Calculated properties

[transition-state theory on rev-vdW-DF2//r2SCAN+rVV10 (no better than guessing on published processes)] TiN(111) bearing a full monolayer of O on the next N sites, one third of them capped with H, vs. amorphous SiO2 at 4.1 OH/nm², initial uptake of isopropoxodimethylaluminium with no inhibitor, precursor partial pressure 10 Pa (remark: this method missed its lab check on sticking probabilities; first steps on ideal surfaces, not a film's selectivity; one patch of a glass that a learned potential made; the reference surface relaxed to a lower form; the slab has a lower form; this approach missed its lab check on selectivity; uptake on SiO2 may be too high): log₁₀ of the uptake selectivity ratio, oxidized TiN over SiO2, at 150 °C = 0.0, log₁₀ of the uptake selectivity ratio, oxidized TiN over SiO2, at 250 °C = 0.0, log₁₀ of the uptake selectivity ratio, oxidized TiN over SiO2, at 350 °C = 0.0